Al4La3Ge2 in #12, substitutional Bi impurity at the Ge site, 1 in 6 / HSE / average DOS within approximately ±0.4 eV of the Fermi level: 0.260 states/eV per atom
A15 Nb3Al in Pm-3n, Li substituting for Al, 25% Li / HSE12s / average DOS within approximately ±0.4 eV of the Fermi level: 1.013 states/eV per atom
Hf14ReTe10 in I4/m / r²SCAN / average DOS within approximately ±0.4 eV of the Fermi level: 0.402 states/eV per atom
MoZr11Hf4C8N8 in #42 / r²SCAN / average DOS within approximately ±0.4 eV of the Fermi level: 0.253 states/eV per atom
Al3Ga2RuSc3 in #157, neutral Al vacancy, 27-atom cell / HISS / average DOS within approximately ±0.4 eV of the Fermi level: 0.401 states/eV per atom
IrAl3 in P63/mmc, Ta substituting for Ir, 5.56% Ta / HSE / average DOS within approximately ±0.4 eV of the Fermi level: 0.134 states/eV per atom
Cu3PdLa2 in #69 / HSE / average DOS within approximately ±0.4 eV of the Fermi level: 0.502 states/eV per atom
NiIr7 in #225, substitutional Mn impurity at the Ir site (next to 12 Ir), 1 in 28 / r²SCAN / average DOS within approximately ±0.4 eV of the Fermi level: 0.865 states/eV per atom / spin polarization near E_F: -7.29 % / net μ_spin per cell: 14.01 μB / largest single-site spin moment (m_max): 3.516 μB
Au4PdY in #160 / r²SCAN+rVV10 / average DOS within approximately ±0.4 eV of the Fermi level: 0.417 states/eV per atom
Al3Pd4Hf in #166, substitutional Nb impurity at the Hf site, 1 in 4 / r²SCAN / average DOS within approximately ±0.4 eV of the Fermi level: 0.462 states/eV per atom
In2ZnLaMg in #119, neutral In vacancy, 25-atom cell / r²SCAN / average DOS within approximately ±0.4 eV of the Fermi level: 0.442 states/eV per atom
Mg4Ca3 in #176, neutral Ca self-interstitial, 28-atom cell / MS0 / average DOS within approximately ±0.4 eV of the Fermi level: 0.690 states/eV per atom